Computed values

RhIrMg4Ge2 [P-6m2], Ge-site Si (SiGe) (next to 3 Ir), 1 of 8 replaced
functional: rev-vdW-DF2
remark: doubtful
density of states within about 0.4 eV of the Fermi level: 0.272 states/eV per atom